{"formula": "hydroxylated wurtzite ZnO(10-10), with 3.0 terminal OH, 3.0 bridging OH and 3.0 H2O per nm² of surface", "case": "reacted acetic acid (split into C2H3O2 (on Zn) and H (on O)), coverage 0.75 per nm²", "xc": "r2SCAN on r2SCAN+rVV10 geometries", "remark": "other products may be lower", "shift of the vacuum level by the adsorbate (relative to the adsorbate-free surface) [eV]": -0.07}
{"formula": "a-In–Ga–Zn–O with cation ratio In:Ga:Zn = 1:3:6", "case": "hydroxyl's H at interstitial H (charge +1)", "xc": "LAK on r2SCAN geometries", "remark": "such values missed their lab check, which had only other elements; a learned potential made the glass; some sites aren't minima in HSE06; some sites include a lasting rearrangement of the glass", "size of the quadrupole coupling C_Q of ²H (mean over 31 sites) [MHz]": 0.226, "size of the quadrupole coupling C_Q of ²H (lowest of 31 sites) [MHz]": 0.134, "size of the quadrupole coupling C_Q of ²H (highest of 31 sites) [MHz]": 0.306, "scatter (1σ) of the size of the quadrupole coupling C_Q of ²H (over 31 sites) [MHz]": 0.052, "size of the quadrupole coupling C_Q of ²H (mean over the 7 sites where its O is bonded to 1 Ga and 1 Zn) [MHz]": 0.230, "size of the quadrupole coupling C_Q of ²H (mean over the 3 sites where its O is bonded to 1 Ga and 2 Zn) [MHz]": 0.249}
{"formula": "subsurface interstitial C under the stepped Ru(10-15) surface", "case": "1.0 C atoms/nm², most stable site 2.15 to 4.3 Å deep", "xc": "rev-vdW-DF2", "height of C above the clean surface's top atoms [Å]": -3.56, "distance from C to the nearest Ru [Å]": 2.00, "Bader charge of C [e]": -0.79}
{"formula": "a-In–Ga–Zn–O with cation ratio In:Ga:Zn = 1:2:1", "case": "metal with a share of the trapped electrons at an O vacancy holding one H (charge -1; with two electrons trapped on metals)", "xc": "HSE06 on r2SCAN geometries", "remark": "such values missed their lab check; a learned potential made the glass; some sites may ionize in a larger cell; some sites aren't minima in HSE06; some sites include a lasting rearrangement of the glass; most sites are probably less stable than at charge +1", "size of the quadrupole coupling C_Q of ⁷¹Ga (mean over 21 sites where that is Ga) [MHz]": 22.3, "size of the quadrupole coupling C_Q of ⁷¹Ga (lowest of 21 sites where that is Ga) [MHz]": 6.7, "size of the quadrupole coupling C_Q of ⁷¹Ga (highest of 21 sites where that is Ga) [MHz]": 34.6, "scatter (1σ) of the size of the quadrupole coupling C_Q of ⁷¹Ga (over 21 sites where that is Ga) [MHz]": 8.5}
{"formula": "gas-phase dissociative ionization e⁻ + Co(C2Me2)(CO)2(NO) → Co(C2Me2)(CO)(NO) + CO⁺ + 2 e⁻", "case": "C2Me2: 2-butyne", "xc": "ωB97M-V//ωB97X-D3(BJ)", "remark": "not checked against measurements; spin-contaminated", "thermochemical threshold energy at 0 K [eV]": 14.72}
{"formula": "single Nb adatom at an A step (with a square microfacet) of Al(111)", "xc": "r2SCAN+rVV10", "remark": "this method missed its lab check on metal adatoms; functionals disagree on its spin; one such structure, met by chance", "adsorption energy from the free atom, once it has entered or rearranged the surface [eV]": -7.539}
{"formula": "CH3CHCH3* → CH3CHCH2* + H* on Si/Ti-terminated Ti5Si3(0001)", "xc": "RPBE//rev-vdW-DF2", "remark": "not checked against measurements; the program warned about an electronic state", "reaction energy (each species adsorbed separately) [eV]": -0.82}
{"formula": "SiH3SiH2SiH2 at Si-terminated WSi2(112) (tetragonal polymorph) precovered by 4.8 CH3 per nm²", "case": "1.24 nm² cell", "xc": "RPBE//rev-vdW-DF2", "remark": "the same calculation in rev-vdW-DF2 missed its lab check on clean surfaces", "formation energy (against SiH4(g) and H2(g)) [eV]": 1.56, "change in adsorption energy from the clean surface (positive if weaker) [eV]": 1.79}
{"formula": "N2O* dissociation to NO* + N* on Cl/Ir(111) with 7.8 Cl atoms/nm²", "case": "1.03 nm² cell", "xc": "r2SCAN+rVV10//rev-vdW-DF2", "remark": "the same calculation in rev-vdW-DF2 missed its lab check on clean surfaces' barriers; the layer rearranges into a higher form than its reference, and a lower one may exist; the search may have missed a lower arrangement of the layer; an earlier saddle may be higher", "reverse activation barrier from the separately adsorbed products [eV]": 1.65}
{"formula": "AlMe2(OiPr) adsorbed on hydroxylated β-Ga2O3(010), with 5.8 terminal OH and 5.8 bridging OH per nm²", "case": "coverage 0.73 per nm², intact", "xc": "RPBE-D3//r2SCAN+rVV10", "remark": "not checked against measurements; counts from the monomer, though the vapour can be largely dimers; a bond of the surface opens", "adsorption energy (negative if bound) [eV]": -1.79}
{"formula": "clean GaAs(110) surface", "case": "surface As atom (bonded to 2 Ga and As; 1.0 Å above the adsorbate-free surface's top heavy atom) beside reacted N2O (split into N2 (with no bond to the surface) and O (on Ga)), coverage 0.74 per nm²", "xc": "r2SCAN ΔSCF on r2SCAN+rVV10 geometries", "remark": "its lab check passed, but had no case like this; other products may be lower", "core-level As 3d5/2 binding-energy shift (relative to the substrate's own line) [eV]": -0.04, "initial-state part of the As 3d5/2 shift (relative to the substrate's own line) [eV]": 0.12, "final-state (screening) part of the As 3d5/2 shift (relative to the substrate's own line) [eV]": -0.16}
{"formula": "bixbyite In2O3", "sg": "No. 206", "case": "N–vacancy complex (N_{O}–V_{O}), net spin 0 μB at charge +3 and 1 μB at charge +2, in a metastable form at charge +2", "xc": "DD-r2SCAN", "remark": "one charge is never the lowest (negative U); the pair isn't bound at some charges; the host also self-traps holes; from an extrapolated curve; such barriers missed their lab check, and real ones can be far lower", "Marcus capture barrier (hole capture at charge +2) [eV]": 2.10}
{"formula": "Si", "sg": "No. 227", "case": "cleavage fracture on (310) planes, with a stepped cut in a cell of 10.18 × 10.18 Å at 115°", "xc": "PBEsol on rescaled r2SCAN geometries", "remark": "not checked against measurements; may be of another magnetic state", "relaxed work of separation (both faces together, for the lowest structure found in r2SCAN) [J/m²]": 2.99}
{"formula": "SiO2 on a 4H-SiC(1-100) substrate", "case": "C atom (bonded to 3 Si at 1.79 to 1.81 Å; 2.8 Å from the defect's centre; 0.8 Å into the 4H-SiC from the interface) at C on Si's site (charge -1; spin moment 1 μB; 2.3 Å into the 4H-SiC from the interface) in a stack", "xc": "PBEsol ΔSCF on HSE06 geometries", "remark": "atoms' shifts narrowly missed their lab check; one small model of the interface; the mean of any spin-split line", "core-level C 1s binding-energy shift (relative to the mean line inside the 4H-SiC without the defect) [eV]": -2.00}
{"formula": "the transition state of the gas-phase protolysis WO2Cl2 + CH3CH(CH3)OH → WO2(CH3CH(CH3)O)Cl + HCl", "case": "singlet path", "xc": "ωB97X-D3(BJ)", "W-Cl distance (breaking bond) [Å]": 2.76, "W-Cl Mayer bond order (breaking bond)": 0.38, "H-O distance (breaking bond) [Å]": 1.32, "H-O Mayer bond order (breaking bond)": 0.28, "W-O distance (forming bond) [Å]": 1.97, "W-O Mayer bond order (forming bond)": 0.77}
{"formula": "aqueous Si(OH)3-OSi(OH)2F + OH⁻ reaction (Si–O cleavage, SiO2 cluster model)", "case": "3 further explicit waters, etchant at 1 mol/L, an alternative to the lowest path found, associative path", "xc": "ωB97M-V/SMD//B3LYP-D4", "remark": "this method missed its lab check", "Gibbs energy barrier at 25 °C (largest rise from the reactants or any minimum reached first) [kJ/mol]": 68.4}
{"formula": "adsorbed AlH3I → adsorbed AlH2I + adsorbed H on θ-CuAl2(101) with Al/Cu termination", "xc": "r2SCAN+rVV10//rev-vdW-DF2", "remark": "this method puts whole depositions too far uphill", "reaction energy (each species adsorbed separately) [eV]": -0.34}
{"formula": "amorphous HfO2 surface with F at an areal density of 6.7 atoms/nm²", "case": "C atom (bonded to 3 H and Al; C-Al 1.94 Å) of intact adsorbed AlMe3, coverage 0.84 per nm²", "xc": "PBEsol ΔSCF on r2SCAN+rVV10 geometries", "remark": "not checked against measurements; one small patch, and a learned potential made the glass; the surface is metastable, as it has a lower form", "core-level C 1s binding-energy shift (relative to C bonded to 3 H and Al in gaseous AlMe3) [eV]": -1.16}
{"formula": "amorphous In-Ga-Zn oxide (In:Ga:Zn = 10:1:1)", "case": "In atom (bonded to 5 O; 3.16 Å from the defect) at an O vacancy holding two H (charge 0; as two H on metals; the missing O was bonded to 2 In and 1 Ga; nearest metals In at 1.8 Å, In at 2.1 Å, Ga at 2.9 Å, In at 3.2 Å and In at 3.5 Å)", "xc": "r2SCAN meta-GGA", "remark": "not checked against measurements; a learned potential made the glass; with the core hole its sign may differ", "initial-state In 1s binding-energy shift (relative to its element's mean in the defect-free film) [eV]": 0.08, "initial-state In 1s binding-energy shift (relative to the same atom without the defect) [eV]": 0.02}
{"formula": "4H-SiC", "case": "Si-site vanadium next to the H interstitial, on the quasi-cubic site of Si, net spin 0 μB at charge +2 and 1 μB at charge +1", "xc": "HISS", "remark": "such values missed their lab check", "vertical emission energy if radiative (electron capture at charge +2) [eV]": 2.59, "vertical photoionization energy (electron release from charge +1) [eV]": 3.63, "vertical emission energy if radiative (hole capture at charge +1) [eV]": 0.05, "vertical photoionization energy (hole release from charge +2) [eV]": 1.10}
{"formula": "wurtzite AlN", "case": "B–Si complex (B_{Al}–Si_{Al}), charge 0, spin 1/2, about C1 symmetry, nucleus: Si with 4 N at 1.69 to 1.80 Å, part of the defect, 3.78 Å from the atom with the most spin", "xc": "r2SCAN on HSE06 geometries", "remark": "the isotropic part lacks core polarization", "isotropic ²⁹Si hyperfine coupling a [MHz]": 0.27, "axial ²⁹Si hyperfine coupling b (A∥ = a + 2b) [MHz]": -0.15}
{"formula": "low-cristobalite SiO2(101) (single-silanol coverage: 4.9 nm⁻²)", "case": "band of the bend of OH bonded to Hf (mixed with the torsion of OH bonded to Si; one mode per cell) at the reacting site after the step Hf-O-H* + HfCl4 → Hf-O-HfCl3* + HCl (earlier: HfCl4 binds at O-H and loses Cl as HCl, then H2O replaces the grafted group's Cl with OH, releasing HCl (three times)), 1.6 nm² cell", "xc": "r2SCAN+rVV10", "remark": "such values missed their lab check in r2SCAN+rVV10; the product may have lower forms", "harmonic wavenumber [cm-1]": 469, "harmonic wavenumber with D in place of H [cm-1]": 361}
{"formula": "diamond-cubic Ge", "sg": "Fd-3m", "case": "vacancy of Ge next to interstitial F, at the measured lattice, charge -1, C1 but nearly Cs symmetry, local vibrational mode: the only one, mainly a stretch of Ge-F", "xc": "r2SCAN meta-GGA", "remark": "the ground state's spin is unsure; another spin is lower in r2SCAN", "share of the mode's kinetic energy (on the defect's F)": 0.81, "share of the mode's kinetic energy (on a Ge 1.80 Å from the defect's F)": 0.18, "angle of the motion from a ⟨111⟩ direction (for the defect's F) [degrees]": 7}
{"formula": "MoO(PhEt) adsorbed on Mo(321) precovered with 13.2 O per nm²", "case": "1.67 nm² cell, PhEt: ethylbenzene", "xc": "RPBE//rev-vdW-DF2", "remark": "the same calculation in rev-vdW-DF2 missed its lab check on clean surfaces; the layer has a lower arrangement that the search missed", "formation energy (against Mo(s), CH4(g), H2O(g) and H2(g)) [eV]": 7.97}
{"formula": "elementary step cyclo[CH2CH2CH2CH2CH2]* → cyclo[CH2CH2CH2CH2CH]* + H* on the Pt(111) surface", "xc": "harmonic transition-state theory on optB88-vdW//rev-vdW-DF2", "remark": "the same calculation in rev-vdW-DF2 missed its lab check on barriers", "log10 of the forward rate constant in s⁻¹ (200 °C)": 5.7, "log10 of the forward rate constant in s⁻¹ (300 °C)": 7.0, "log10 of the forward rate constant in s⁻¹ (400 °C)": 7.9, "log10 of the backward rate constant in s⁻¹ (300 °C, per site at unit coverages)": 6.1, "log10 of the reaction probability per collision from the gas (300 °C)": -2.7}
{"formula": "interstitial H near the interface of amorphous HfO2 on monolayer MoS2", "case": "0.4 Å into the monolayer MoS2 from interface 2, bonded to 1 O at charge +1, bonded to 1 Hf at charge -1, Fermi level at the VBM of monolayer MoS2, against H2 molecules", "xc": "HISS", "remark": "one site in one model; not checked against measurements", "formation energy (charge +1) [eV]": -2.99, "formation energy (charge 0) [eV]": 1.41, "formation energy (charge -1) [eV]": 3.46}
{"formula": "zircon (ZrSiO4)", "case": "Si-site Re", "xc": "r2SCAN with HSE06 band edges", "remark": "a further charge may be stable", "highest stable charge [e]": 3}
{"formula": "amorphous In-Ga-Zn oxide (In:Ga:Zn = 2:1:3)", "case": "Zn atom (bonded to 4 O; 2.55 Å from the defect) at an O vacancy (charge +2; the missing O was bonded to 2 In and 2 Zn; nearest metals In at 2.4 Å, In at 2.4 Å, Zn at 2.6 Å, Zn at 3.4 Å and Zn at 3.5 Å)", "xc": "r2SCAN meta-GGA", "remark": "such values missed their lab check; a learned potential made the glass", "quadrupole coupling C_Q of ⁶⁷Zn [MHz]": 27.1, "field-gradient asymmetry η": 0.29}
{"formula": "amorphous InZnO_x (In/Zn = 1/1)", "case": "O atom (bonded to 2 In and 2 Zn at 1.97 to 2.31 Å), defect-free, quenched sample 5", "xc": "r2SCAN meta-GGA", "remark": "such values missed their lab check; a learned potential made the glass; the sign means little, as η is near 1", "quadrupole coupling C_Q of ¹⁷O [MHz]": 2.53, "field-gradient asymmetry η": 0.93}
{"formula": "an Al vacancy near the interface of pseudomorphic Al0.5Ga0.5N on GaN(0001)", "case": "6.0 Å into the Al0.5Ga0.5N from interface 2, the N face, (000-1), of GaN against Al0.5Ga0.5N, at a site bonded to 4 N, Fermi level at the VBM of GaN, against fcc Al", "xc": "HSE06 hybrid DFT", "remark": "one site in one model; the defect moves or rebonds away from this site; not converged with the cell's size; a hybrid's energy for a metal is a doubtful reference; not checked against measurements", "formation energy (charge +4) [eV]": 7.80, "formation energy (charge +3) [eV]": 7.65}
{"formula": "Ni2Al3", "sg": "No. 164", "case": "vacancy-assisted Mg migration, starting from Mg on Ni's site and a vacancy of Ni, whose lowest pair has Mg moved to Al's site", "xc": "r2SCAN meta-GGA", "magnetic moment of Mg (at the transition state) [μB]": 0, "relaxation volume (at the transition state) [Å³]": 15.8, "shortest Mg-Al distance (at the transition state) [Å]": 2.70, "shortest Mg-Ni distance (at the transition state) [Å]": 2.70}
{"formula": "clean MgO(100) surface", "case": "reaction Mg* + 2 HCl(g) + THF(g) → Mg vacancy holding 2 H + MgCl2(THF)(g) at a top Mg atom (originally bonded to 5 O), 1.41 nm² cell", "xc": "r2SCAN+rVV10", "remark": "not checked against measurements", "overall reaction energy per atom removed [eV]": -0.29}